Simulation summary

compound & symmetry & measured & functional & result \\
\hline
NiAs-type AlP & P63/mmc & AlP (cubic, F-43m): density = 2.4 g/cm³ (300 K); AlP (zincblende, F-43m): cohesive energy = 198 kcal/mol & DFT-r2SCAN & density 3.01 g/cm3; decomposition energy (negative if stable) 309 meV/atom; cohesion energy 3.92 eV per atom; DOS(EF) 0.10 per eV per atom \\
CPa3 & Immm, #71 & - & rev-vdW-DF2 & magnetic moment 0.00 Bohr magnetons per atom \\